Computed values

Formula	Space group	System	Functional	Remark	Result
corundum (Al2O3)	-	N_i, charge +1, spin 1, about C1 symmetry, nucleus: O with 4 Al at 1.87 to 1.99 Å, 2.47 Å from the atom with the most spin	r2SCAN on HSE06 geometries	a lower, rearranged state exists; the ground state is unsure	CQ(¹⁷O) 2.19 MHz; N↑ − N↓ in the atom's Voronoi cell 0.050 electrons
amorphous InGaZnO_x (In/Ga/Zn molar ratio 3/1/2)	-	In atom (neighbours O at 2.09, 2.12, 2.19, 2.19, 2.25 and 2.29 Å; nearest metal Ga at 2.77 Å; 2.64 Å from the defect) at interstitial H (charge 0; as H on metal; nearest metals Zn at 1.7 Å, In at 2.6 Å, In at 2.7 Å, Zn at 3.0 Å and Ga at 3.0 Å)	LAK on r2SCAN geometries	a learned potential made the glass; the structure isn't a minimum in HSE06; this form is never the stable one in HSE06	l = 0 component of the spin population in the atom's PAW augmentation sphere -0.003 electrons; α minus β p-electron population in the atom's PAW sphere -0.003 electrons; on-site d spin population (PAW sphere) 0.000 electrons
monoclinic (P21/c) Hf0.5Zr0.5O2 with Ba on 3.12% of the cation sites and compensating vacancies on 1.56% of the O sites	-	stress-free, one quasi-random Zr16Hf15BaO63 cell	r2SCAN+rVV10	-	effective coordination number of O 3.4; average bond length of O 2.134 angstrom
tetragonal (P42/nmc) HfO2	-	clamped to the polar phase's (001) plane at -3% biaxial strain, in its own lowest orientation	DFT-r2SCAN	not checked against measurements	minimum pseudocubic lattice parameter 4.879 angstrom; length of the middle pseudocubic axis 5.089 angstrom; length of the longest pseudocubic cell edge 5.248 angstrom
MeCpH adsorbed on Rh(111)	-	MeCpH: 1-methylcyclopentadiene	detailed balance with unit sticking on r2SCAN+rVV10//rev-vdW-DF2	the same calculation in rev-vdW-DF2 missed its lab check on binding energies; the slab's lower magnetic state isn't used	common logarithm of the desorption rate coefficient k_des in s⁻¹ at 200 °C -10.7; common logarithm of the desorption rate coefficient k_des in s⁻¹ at 300 °C -5.6; common logarithm of the desorption rate coefficient k_des in s⁻¹ at 400 °C -2.0
amorphous InGaZnO_x (In/Ga/Zn molar ratio 4/1/1)	-	Ga atom (bonded to 4 O; 2.45 Å from the defect) at interstitial H (charge -1; as a hydroxyl; nearest metals Zn at 2.3 Å, Ga at 2.5 Å, In at 2.5 Å, Zn at 2.7 Å and Ga at 2.8 Å)	DFT-r2SCAN	not checked against measurements; a learned potential made the glass; it may ionize in a larger cell; metals trap two of the electrons, and in HSE06 such forms are almost never as stable as charge +1; without the cell's charged background, about 0.2 eV higher per unit of positive charge; with the core hole its sign may differ	initial-state Ga 1s binding energy relative to the average for gallium in the defect-free film 0.06 eV; initial-state Ga 1s core-level binding energy shift relative to the same atom in the defect-free structure 0.11 eV
Ag	Fm-3m	free-standing 1.31 nm diameter [100] nanowire, 32 atoms per repeat, 300 K, current along the wire	PBEsol + non-self-consistent spin-orbit coupling on rescaled r2SCAN geometries	not checked against measurements	conductance in the ballistic limit 13.7 G₀; ballistic conductance per unit area 0.808 ×10¹⁵ S/m²; ratio of ballistic conductance per cross-sectional area to that of the bulk 0.929; CRTA conductivity divided by the bulk value at identical τ 0.648
H-covered diamond(111)	-	neutral Ge atom on C's site, in-plane supercell area of 0.88 nm²	r2SCAN+rVV10	its k-points omit Γ, so the gap may be too wide	highest occupied level of the slab (with Ge in the top atomic layer, relative to vacuum) -3.65 eV; lowest unoccupied level of the slab (with Ge in the top atomic layer, relative to vacuum) -0.58 eV; highest occupied level of the slab (with Ge in the second atomic layer, relative to vacuum) -3.64 eV; lowest unoccupied level of the slab (with Ge in the second atomic layer, relative to vacuum) -0.52 eV
third transition state for Si–N bond cleavage by aqueous OH⁻ in the silicon nitride cluster model SiH(OH)2-NHSiH3	-	3 further explicit waters, etchant at 1 mol/L, associative path; at this point: Si-N breaks	ωB97M-V/SMD//B3LYP-D4	-	Wiberg bond index (WBI) for the Si-N bond to the departing group 0.23; IAO-derived charge of the silicon center 1.64 e; IAO-derived partial atomic charge on the N being displaced -0.98 e
α-cristobalite SiO2(101) surface with 4.9 single silanols/nm²	-	etch step (*NH)SiF3 + HF(g) + H2O(g) → *NH2 + H2O(g) + SiF4(g) (HF breaking the last Si-N back bond, with H2O as the proton's relay), simulation cell of 1.63 nm²	transition-state theory on rev-vdW-DF2//r2SCAN+rVV10	r2SCAN+rVV10 missed its lab check on barriers; a lower path may exist	base-10 logarithm of the first-order rate constant in s⁻¹ for reaction of the adsorbed reactant at 25 °C -1.4; base-10 logarithm of the first-order rate constant in s⁻¹ for reaction of the adsorbed reactant at 250 °C 3.8; base-10 logarithm of the first-order rate constant in s⁻¹ for reaction of the adsorbed reactant at 600 °C 6.5
the reaction Al(C2H5)F* → AlF* + C2H5* on Al-terminated Al3Ti(110)	-	-	harmonic transition-state theory on r2SCAN+rVV10//rev-vdW-DF2	the same calculation in rev-vdW-DF2 missed its lab check on barriers	log10 k_fwd (s⁻¹) at 200 °C 6.4; log10 k_fwd (s⁻¹) at 300 °C 7.8; log10 k_fwd (s⁻¹) at 400 °C 8.8; log10 of the reverse reaction rate per site in s⁻¹ at unit coverages and 300 °C 13.1
gas-phase EI fragmentation SnCl2I + e⁻ → [SnCl2]⁺ + I + 2e⁻	-	-	CCSD(T)//ωB97X-D3(BJ)	not checked against measurements	thermodynamic threshold (T = 0 K) 10.69 eV
the product complex of the gas-phase ligand exchange B(CH3)3 + BH3 → BH(CH3)2 + BH2CH3	-	singlet	ωB97X-D3(BJ)	-	relative entropy at 298 K and 1 bar (vs. separated reactants) -158.1 J/(mol K); bond length d_B–B of the additional intermolecular bond between the reactants 1.80 angstrom; B–B Mayer bond order (additional bond between the reactants) 0.33; d(B–H) of the additional bond between the reactants 1.34 angstrom; Mayer bond order (MBO) of the additional B–H bond linking the reactants 0.45; overall charge on the first reactant's atoms by Hirshfeld (stockholder) partitioning -0.06 e
O in place of N at the 180° domain wall on (21-30) in wurtzite AlN	-	an IDB* with a kink every 2½ cells, whose step moves those kinks, charge +1, one defect per 123 Å² of wall	r2SCAN+rVV10	-	minimum O bond length at the lowest-energy domain-wall site 1.91 angstrom; Bader atomic charge of O in the minimum-energy configuration at the domain wall -1.79 e; distance from O to its nearest bonded neighbour in the preferred domain 1.95 angstrom; QTAIM (Bader) net charge of O in its favored domain -1.80 e
TiN(100) (clean surface)	-	inhibitor layer of butylsilane (bound by SiH3(nBu) → SiC4H11* + ½ H2), A = 1.78 nm², θ = 0.6 molecules nm⁻²	r2SCAN+rVV10	-	vdW surface coverage fraction 0.21; diameter of the largest gap in the layer 10.4 angstrom; mean top-atom height of the adsorbed molecules above the surface 4.6 angstrom
reaction BCl3(NH3)(g) → BCl3(g) + NH3(g)	-	-	B2GP-PLYP-D3(BJ)//ωB97X-D3(BJ)	not checked against measurements	ΔE_diss(0 K) 0.97 eV
isolated system of one neutral rubidium atom and one neutral lead atom	-	lowest electronic state found, positive when Pb carries the partial positive charge	scalar-relativistic r2SCAN	-	dipole moment with the atoms 0.8 Å apart -4.88 D; dipole moment with the atoms 0.9 Å apart -4.70 D; dipole moment with the atoms 1 Å apart -4.89 D; dipole moment with the atoms 1.1 Å apart -5.31 D; dipole moment with the atoms 1.2 Å apart -5.82 D; dipole moment with the atoms 1.3 Å apart -6.28 D
S substituting for Si at the coincidence interface of Si-terminated CoSi2(111) with N-terminated WC-type TaN(0001)	-	one solute atom per 0.86 nm², matched at 7:12 surface cells, rotated by 10.9°, TaN strained by -2.2% and -2.2%	DFT-r2SCAN	this method missed its lab check; an idealized interface, with no sites tried inside the TaN; a lower structure may exist; the clean interface may be only metastable; the conductor would break within itself first; the fracture surfaces are metastable	ΔW_sep per solute atom (Rice-Wang), solute on the CoSi2 fracture surface, negative for embrittlement -1.37 eV; change in work of separation per unit area, solute on the CoSi2 fracture surface -0.26 J m⁻²
amorphous In-Ga-Zn oxide (In:Ga:Zn = 1:1:4)	-	Zn atom (with a share of the trapped electrons; neighbours O at 1.96, 1.99 and 2.04 Å; nearest metal Zn at 2.48 Å; 2.11 Å from the defect) at an O vacancy holding one H (charge -1; as H on metal; the missing O was bonded to 1 In, 1 Ga and 2 Zn; nearest metals Zn at 1.6 Å, In at 1.6 Å, Zn at 2.1 Å, Zn at 2.4 Å and Ga at 2.9 Å)	HSE06 ΔSCF on r2SCAN geometries	not checked against measurements; a learned potential made the glass; it may ionize in a larger cell; metals trap two of the electrons, and in HSE06 such forms are almost never as stable as charge +1; without the cell's charged background, about 0.2 eV higher per unit of positive charge	Zn 2p core-level binding energy shift relative to the Zn average in the defect-free film -0.06 eV
zinc-blende BP	-	N_i	DFT-HSE06	-	shortest N–B bond length, q = +1 1.40 angstrom; shortest N–B bond length, q = -1 1.39 angstrom
exchange reaction ZrCl4(g) + Al(C2H5)3(g) → Zr(C2H5)Cl3(g) + Al(C2H5)2Cl(g)	-	-	collision-limit rate theory on CCSD(T)//ωB97X-D3(BJ)	not checked against measurements; no saddle was found, and the real rate may be far lower	upper bound on log10(k∞/cm³ molecule⁻¹ s⁻¹) at 100 °C -9.7; upper bound on log10(k∞/cm³ molecule⁻¹ s⁻¹) at 200 °C -9.6; upper bound on log10(k∞/cm³ molecule⁻¹ s⁻¹) at 300 °C -9.5; upper bound on log10(k∞/cm³ molecule⁻¹ s⁻¹) at 400 °C -9.5
gas-phase reaction LaI3 + H2O → LaI2(OH) + HI	-	-	ωB97M-V//PBE0-D3(BJ)	not checked against measurements; the saddle lies below the separated products; the reactants first form a complex; the barrier from the reactants' complex may be much higher	one-step activation enthalpy at 298 K relative to the separated reactants -14.9 kJ/mol; Gibbs free energy of activation at 298 K and 1 bar (one step, relative to separated reactants) 22 kJ/mol; Gibbs free energy of activation at 500 K and 1 bar (one step, relative to separated reactants) 49 kJ/mol; Gibbs free energy of activation at 700 K and 1 bar (one step, relative to separated reactants) 74 kJ/mol
Ta5P3	Pnma	-	optB88-vdW//rev-vdW-DF2	not checked against measurements	ΔGf(200 °C) in the harmonic approximation, relative to solid Ta and black P -0.695 eV per atom; ΔGf(300 °C) in the harmonic approximation, relative to solid Ta and black P -0.690 eV per atom; ΔGf(400 °C) in the harmonic approximation, relative to solid Ta and black P -0.685 eV per atom
isolated system of one neutral tellurium atom and one neutral xenon atom	-	head-on impact, CM-frame energies, lowest electronic state obtained	scalar-relativistic CCSD(T)	not checked against measurements	classical turning point at 1 eV 2.694 angstrom; classical turning point at 3 eV 2.283 angstrom; classical turning point at 10 eV 1.962 angstrom; classical turning point at 30 eV 1.663 angstrom; classical turning point at 100 eV 1.320 angstrom; classical turning point at 300 eV 1.028 angstrom